CO₂ on the (111) surface of rhodium precovered with 9.9 oxygen atoms per nm², surface cell area 1.01 nm² | RPBE//rev-vdW-DF2 (remark: the same calculation in rev-vdW-DF2 missed its lab check on clean surfaces; the search may have missed a lower arrangement of the layer) | adsorption energy (negative values indicate binding): 0.11 eV | coverage-induced change in adsorption energy from the clean surface (positive if weaker): 0.01 eV
Sc-doped wurtzite AlN with Sc on 41.7% of cation sites, (0001) film, -1% epitaxial strain, one Al₂₈Sc₂₀N₄₈ SQS supercell | r2SCAN+rVV10 (remark: this method missed its lab check) | basal-plane high-frequency permittivity ε∞,11, 3 ∥ c: 5.12 | high-frequency dielectric constant parallel to the c axis: 5.37
(0001)-oriented α-Al₂O₃ with a hydroxylated surface (15.3 bridging OH sites/nm²), band of the bend of OH bonded to two Al (the 2nd highest in wavenumber of 4 such; 2 modes per cell) at the reacting site before the step O-H* + SiMe3Cl → O-SiMe3* + HCl, cell area 1.4 nm² | rev-vdW-DF2 (remark: not checked against measurements) | IR intensity per cell with the field normal to the surface: 9.2 km/mol
Zr-doped polar orthorhombic (Pca2_1) HfO₂ with Zr on 50% of cation sites, the dopants filling adjacent cation planes normal to the polar phase's c axis in turn, supercell of Hf₁₆Zr₁₆O₆₄, σij = 0 for all components | HSE06 hybrid DFT (remark: not checked against measurements) | bulk modulus (Voigt–Reuss–Hill average): 216 GPa | modulus of rigidity (Hill average): 115 GPa
Cl-covered Si(001)-2×1, band of the symmetric Si-Cl stretch of Cl bonded to Si (mixed with the Ge-Si stretch of Si bonded to three Cl and Ge; skeletal bend at Si bonded to three Cl and Ge; one mode per cell) at the reacting site after the step SiCl2(g) + Cl* → SiCl3* (at a surface Ge atom next to Ge), 2.4 nm² cell | r2SCAN+rVV10 (remark: not checked against measurements; this method's intensities are noisy on Si and Ge, and weak ones by twofold or more; the product may have lower forms) | IR intensity per cell with the field normal to the surface: 20 km/mol
chlorine substituting for oxygen in amorphous indium gallium zinc oxide (In:Ga:Zn = 1:3:2), threefold O site in the pristine host with Ga at 1.85 Å and In at 2.09 and 2.09 Å, EF = EC, ½Cl₂ and ½O₂ as references | r2SCAN meta-GGA (remark: a learned potential made the glass; not checked against measurements; one site in one model) | E^f (q = +1): 2.33 eV
CH2NH adsorbed on Si-terminated IrSi(011) (axes b < a < c) | r2SCAN+rVV10//rev-vdW-DF2 (remark: the same calculation in rev-vdW-DF2 missed its lab check on binding energies) | adsorption Gibbs free energy ΔG_ads(T, p) at T = 200 °C and p = 10 Pa, harmonic approximation: -0.59 eV | adsorption Gibbs free energy ΔG_ads(T, p) at T = 300 °C and p = 10 Pa, harmonic approximation: -0.31 eV | adsorption Gibbs free energy ΔG_ads(T, p) at T = 400 °C and p = 10 Pa, harmonic approximation: -0.04 eV
monoclinic HfO2 [P21/c], interstitial Ta, net spin 0 μB at charge +1 and 1 μB at charge 0 | DD-r2SCAN (remark: a lower electronic state was found; the carrier changes its orbital on the way; such barriers missed their lab check, and real ones can be far lower) | nonradiative electron capture barrier in the Marcus approximation, charge state +1 before capture: 0.03 eV
titanium disilicide (TiSi₂) [Cmcm, #63], unsupported (010) film with a thickness of 0.9 nm, made, atomic layers: 6, termination: Si on Ti (both surfaces), as-cut outer layer spacing: 1.99 Å | r2SCAN meta-GGA | optimized spacing between layers 1 and 2, counted from the top surface: 2.064 angstrom | optimized spacing between layers 2 and 3, counted from the top surface: 0.525 angstrom | optimized spacing between layers 3 and 4, counted from the top surface: 1.660 angstrom
amorphous InGaZnO₄ capped with amorphous Al₂O₃, Al atom (bonded to 3 O at 1.72 to 1.77 Å and 1 N at 1.87 Å; bonded to the added N; 0.5 Å into the amorphous Al2O3 from the interface) at an O vacancy with added N (charge +1; 0.1 Å into the amorphous InGaZnO4 from the interface) in a stack | HSE06 ΔSCF (remark: atoms' shifts narrowly missed their lab check; one small model of the interface; includes a wider rearrangement of the stack; the frozen core made Al's shifts 12% off in test molecules) | Al 2p core-level shift relative to the same atom in the defect-free structure: 0.60 eV
N-incorporated SiO₂ on the polar surfaces of 4H-SiC, Si atom (bonded to 1 H at 1.74 Å and 4 C at 1.90 to 2.00 Å; bonded to the added H; 3.1 Å into the 4H-SiC from the interface at the Si face (0001) of 4H-SiC) at interstitial H (charge -1; 2.5 Å into the 4H-SiC from the interface at the Si face (0001) of 4H-SiC) in a stack | r2SCAN ΔSCF on HSE06 geometries (remark: atoms' shifts narrowly missed their lab check; one small model of the interface; the frozen core made Si's shifts 12% too large in test molecules) | Si 2p CLS vs. the mean BE inside defect-free 4H-SiC: -0.40 eV
Si(001)/SiO₂ interface, Si dangling bond (backed by three Si, a model of the Pb1 centre) near the interface, 0.6 Å into the Si from interface 2, total charge 0, reaction: Si-H + H2O → Si-OH + H2 | r2SCAN meta-GGA (remark: one path at one site in one model; the products have a lower arrangement; not checked against measurements) | final-state energy relative to the isolated neutral passivated site and gas-phase H₂O: -0.08 eV
AlCl3 adsorbed on bare wurtzite ZnO(10-10), coverage 0.75 per nm², intact | ωB97M-V//r2SCAN+rVV10 (remark: not checked against measurements) | energy of adsorption from half an isolated Al₂Cl₆ molecule: -3.18 eV
adsorbed C₂H₄ on the O-terminated TiN(111) surface, where O fully occupies the next N layer and every third O carries one H, associative (non-dissociative) adsorption at 1.08 nm⁻² | r2SCAN+rVV10 (remark: an idealized termination) | shortest nonbonded C···H distance between adsorbate C and surface H: 2.23 angstrom | largest Δd(C-C) on adsorption: 0.005 angstrom | largest change in C-H bond length on adsorption: 0.002 angstrom
nickel monosilicide (NiSi) [Pnma, #62], interstitial Pt diffusion, cell setting with b < a < c | r2SCAN meta-GGA | Bader atomic charge of platinum in the transition-state configuration: -1.62 e | Pt magnetic moment at the saddle point: 0.0 μ_B | relaxation volume ΔV_rel at the transition state: 24.1 Å^3 | closest Pt-Si contact in the saddle-point configuration: 2.21 angstrom | closest Pt-Ni contact in the saddle-point configuration: 2.53 angstrom
isolated neutral Na–I diatomic system, most stable electronic state found, E = 0 for the dissociated atoms | scalar-relativistic MP2 (remark: not checked against measurements; less sure, as one determinant describes the pair poorly) | V(r = 0.45 Å): 1522.0 eV
SiMeCl3 adsorbed on α-cristobalite SiO2(101) with 2.4 OSiMe3 and 2.4 OH per nm², coverage 0.61 per nm², intact | r2SCAN+rVV10 (remark: one of several forms of this termination) | distortion energy of the surface on adsorption: 0.07 eV | ΔE_def of the adsorbate: 0.01 eV | E_int between the deformed adsorbate and surface: -0.50 eV | Ec^nl contribution to E_ads: -0.37 eV
gaseous SnClI2, name: chlorodiiodotin | binary-encounter-Bethe (BEB) theory on Hartree-Fock orbitals with an ωB97M-V threshold (remark: not checked against measurements) | Maxwellian electron-impact ionization rate coefficient at Te = 2 eV: 7.3e-16 m³/s | Maxwellian electron-impact ionization rate coefficient at Te = 3 eV: 5.5e-15 m³/s | Maxwellian electron-impact ionization rate coefficient at Te = 5 eV: 3.2e-14 m³/s | Maxwellian electron-impact ionization rate coefficient at Te = 10 eV: 1.5e-13 m³/s
disordered RuO2 layer on Ru(0001), with 3.8 OH per nm² (a model of ruthenium's native oxide), reaction [C4H9S]* + Ru(tmm)(CO)3 → [C4H9S]Ru(tmm)(CO)2* + CO (Ru(tmm)(CO)3 = tricarbonyl(trimethylenemethane)ruthenium) at a full inhibitor layer of butanethiol (bound by BuSH + OH* → C4H9S* + H2O; 3.8 per nm²), less one molecule per cell,, 1.57 nm² cell | r2SCAN+rVV10 (remark: an unconfirmed saddle; one patch of a glass that a learned potential made; the reference layer relaxed to a lower form) | Ru–S distance between the reacting atoms in the transition state: 3.34 angstrom | Ru–C distance between the reacting atoms in the transition state: 2.93 angstrom
an isolated pair of neutral Ga and Cs atoms, lowest electronic state found, the interaction energy over the bare nuclei's repulsion | scalar-relativistic r2SCAN (remark: not checked against measurements) | V(r)/[Z₁Z₂e²/(4πε₀r)] at a separation of 1.3 Å: 0.00309 | V(r)/[Z₁Z₂e²/(4πε₀r)] at a separation of 1.4 Å: 0.00231 | V(r)/[Z₁Z₂e²/(4πε₀r)] at a separation of 1.5 Å: 0.00173 | V(r)/[Z₁Z₂e²/(4πε₀r)] at a separation of 1.6 Å: 0.00129 | V(r)/[Z₁Z₂e²/(4πε₀r)] at a separation of 1.8 Å: 0.000709 | V(r)/[Z₁Z₂e²/(4πε₀r)] at a separation of 2 Å: 0.000375
lone Co ad-atom on Ta(110) | GGA-PBEsol (remark: the same calculation in r2SCAN+rVV10 missed its lab check on metal adatoms; functionals disagree on its spin) | adatom adsorption energy, E_ads = E(slab+atom) − E(slab) − E(atom): -5.614 eV
reaction Rh(acac)3(g) + AlI3(g) + 12 H2(g) → RhAl(s) + 15/2 C2H4(g) + 6 H2O(g) + 3 HI(g), acac: acetylacetonate | r2SCAN+rVV10//rev-vdW-DF2 (remark: this method missed its lab check, putting depositions too far uphill) | reaction energy (electronic): 1.51 eV | Gibbs reaction energy at 200 °C, all gases at 1 bar each: -0.70 eV | Gibbs reaction energy at 300 °C, all gases at 1 bar each: -1.40 eV | Gibbs reaction energy at 400 °C, all gases at 1 bar each: -2.05 eV
isolated neutral Rh–I diatomic system, lowest electronic state found, classical scattering, repulsive part of the potential, vs. center-of-mass energy | scalar-relativistic ωB97M-V (remark: not checked against measurements) | transport cross section at 100 eV: 5.37 Å² | transport cross section at 300 eV: 3.52 Å² | transport cross section at 1000 eV: 1.98 Å² | transport cross section at 3000 eV: 1.08 Å²
Cu2Al3 [P-3m1], off-center Cl on Al's site, Al site with multiplicity 1 and Wyckoff letter a | RPBE (remark: not checked against measurements) | relative formation energy of Cl (most stable site = 0) under extreme Cu-rich conditions, at which a native defect forms at no energy cost: 0.34 eV | relative formation energy of Cl (most stable site = 0) under extreme Al-rich conditions, at which a native defect forms at no energy cost: 0.87 eV | relative formation energy of Cl (most stable site = 0) at chemical potentials midway between the two limits: 0.61 eV